{"formula": "SnGeSi2O8", "sg": "P1", "case": "-0.5% biaxial strain in the (001) plane", "xc": "HSE06@PBE", "theoretical band gap [eV]": 4.89}